{"compound": "a-InGaZnO4 (cooling rate 3 K/ps)", "system": "Ga atom (bonded to 4 O; 3.95 Å from the defect) at an O vacancy holding two H (charge +2; as one H on metal and a hydroxyl; the missing O was bonded to 2 In and 1 Ga; nearest metals Ga at 1.9 Å, In at 2.0 Å, In at 2.3 Å, Ga at 3.3 Å and Zn at 3.6 Å)", "method": "r2SCAN", "remark": "not checked against measurements; a learned potential made the glass; without the cell's charged background, about 0.2 eV higher per unit of positive charge; with the core hole its sign may differ", "initial-state Ga 1s core-level binding energy shift relative to the Ga average in the defect-free film [eV]": -0.71, "initial-state Ga 1s core-level shift (CLS) from the same atom's binding energy in the pristine structure [eV]": -0.05}
{"compound": "amorphous-phase Ga2O3", "system": "Ga atom (with a share of the trapped electrons; neighbours O at 1.95, 1.97, 1.98 and 2.21 Å; nearest metal Ga at 2.51 Å; 3.36 Å from the defect) at interstitial H (charge -1; as a hydroxyl; nearest metals Ga at 2.4 Å, Ga at 2.6 Å, Ga at 2.7 Å, Ga at 2.8 Å and Ga at 2.9 Å)", "method": "r2SCAN", "remark": "not checked against measurements; a learned potential made the glass; metals trap two of the electrons, and in HSE06 such forms are almost never as stable as charge +1; includes a lasting rearrangement of the glass; without the cell's charged background, about 0.2 eV higher per unit of positive charge; with the core hole its sign may differ", "initial-state Ga 1s core-level binding energy shift relative to the Ga average in the defect-free film [eV]": 0.07, "initial-state Ga 1s core-level shift (CLS) from the same atom's binding energy in the pristine structure [eV]": 0.17}
{"compound": "amorphous In-Ga-Zn oxide (In:Ga:Zn = 1:3:2)", "system": "Ga atom (bonded to 4 O; 3.99 Å from the defect) at an O vacancy holding two H (charge 0; as two H on metals; the missing O was bonded to 1 In, 1 Ga and 2 Zn; nearest metals Zn at 1.7 Å, Ga at 1.9 Å, Zn at 2.3 Å, In at 2.4 Å and Zn at 3.5 Å)", "method": "r2SCAN", "remark": "not checked against measurements; a learned potential made the glass; with the core hole its sign may differ", "initial-state Ga 1s core-level binding energy shift relative to the Ga average in the defect-free film [eV]": 0.41, "initial-state Ga 1s core-level shift (CLS) from the same atom's binding energy in the pristine structure [eV]": -0.01}
{"compound": "amorphous InGaZnO_x (In/Ga/Zn molar ratio 1/2/1)", "system": "Ga atom (with a share of the trapped electrons; neighbours O at 1.86, 1.87 and 1.91 Å; nearest metal Zn at 2.70 Å; 1.61 Å from the defect) at an O vacancy (charge 0; the missing O was bonded to 2 Ga and 1 Zn; nearest metals Zn at 1.6 Å, Ga at 1.6 Å, Ga at 1.6 Å, Ga at 3.1 Å and Ga at 3.3 Å)", "method": "r2SCAN", "remark": "not checked against measurements; a learned potential made the glass; with the core hole its sign may differ", "initial-state Ga 1s core-level binding energy shift relative to the Ga average in the defect-free film [eV]": 0.63, "initial-state Ga 1s core-level shift (CLS) from the same atom's binding energy in the pristine structure [eV]": 0.33}
{"compound": "amorphous InGaZnO_x (In/Ga/Zn molar ratio 2/1/2)", "system": "Ga atom (bonded to 4 O; 2.49 Å from the defect) at interstitial H (charge -1; as a hydroxyl; nearest metals Zn at 2.4 Å, Ga at 2.5 Å, Ga at 2.6 Å, In at 2.8 Å and Ga at 2.8 Å)", "method": "r2SCAN", "remark": "not checked against measurements; a learned potential made the glass; the structure isn't a minimum in HSE06; it may ionize in a larger cell; metals trap two of the electrons, and in HSE06 such forms are almost never as stable as charge +1; includes a lasting rearrangement of the glass; without the cell's charged background, about 0.2 eV higher per unit of positive charge; with the core hole its sign may differ", "initial-state Ga 1s core-level binding energy shift relative to the Ga average in the defect-free film [eV]": -0.17, "initial-state Ga 1s core-level shift (CLS) from the same atom's binding energy in the pristine structure [eV]": 0.09}